* originally adsorbate-free Si(111) in the (2×2) adatom/rest-atom reconstruction, with 7.8 H nm⁻² added by adsorption, removal of one surface atom as SiH2(g), 1.53 nm² slab cell: r2SCAN+rVV10 (remark: not checked against measurements; a rebuilt layer, which a real surface needn't reach; an upper bound) removal energy at the easiest site found, with any ligands taken from the surface 4.96 eV
* TiN(100), starting from the clean surface, with 1.4 N per nm² each exchanged for 2 O, removal of one surface atom as NO(g), 0.71 nm² slab cell: rev-vdW-DF2//r2SCAN+rVV10 (remark: not checked against measurements; a rebuilt layer, which a real surface needn't reach; an upper bound) removal energy at the easiest site found, with any ligands taken from the surface 7.39 eV
* O-precovered Ru(0001) (θ_O = 0.25 ML, hcp hollows, 2×2) with Cl adsorbed at 4.0 atoms/nm², removal of one surface atom as Ru(g), 1.01 nm² slab cell: RPBE//r2SCAN+rVV10 (remark: not checked against measurements; a rebuilt layer, which a real surface needn't reach; an upper bound) removal energy at the easiest site found, with any ligands taken from the surface 6.71 eV
* fluorinated bixbyite In2O3(111) (3.4 bridging F/nm²) after adsorption of 2.3 HF/nm², removal of one surface atom as H2O(g), 1.78 nm² slab cell: HSE06//r2SCAN+rVV10 (remark: not checked against measurements; a rebuilt layer, which a real surface needn't reach; an upper bound) removal energy at the easiest site found, with any ligands taken from the surface 1.11 eV
* initially bare m-ZrO2(-111) after adsorption of 5.3 HF/nm², removal of one surface atom as ZrF4(g), 1.33 nm² slab cell: RPBE//r2SCAN+rVV10 (remark: not checked against measurements; a rebuilt layer, which a real surface needn't reach; an upper bound) removal energy at the easiest site found, with any ligands taken from the surface 3.08 eV
* initially bare Cu(111), after adsorbing 4.6 N per nm², removal of one surface atom as Cu(g), 0.66 nm² cell: rev-vdW-DF2//r2SCAN+rVV10 (remark: not checked against measurements; a rebuilt layer, which a real surface needn't reach; an upper bound) removal energy at the easiest site found, with any ligands taken from the surface 4.05 eV
* (0001) face of α-quartz SiO2 with 9.7 geminal silanols per nm², after 6.3 OH per nm² were substituted by Cl, removal of one surface atom as SiCl4(g), 1.44 nm² slab cell: HSE06//r2SCAN+rVV10 (remark: not checked against measurements; an upper bound) removal energy at the easiest site found, with any ligands taken from the surface 3.42 eV
* 4H-SiC(0001), with one H on each top Si atom, after replacing 1.0 H per nm² by F, removal of one surface atom as SiF(g), 0.98 nm² cell: RPBE//r2SCAN+rVV10 (remark: not checked against measurements; an upper bound; on the hexagonally stacked one of this polytype's two terraces) removal energy at the easiest site found, with any ligands taken from the surface 8.52 eV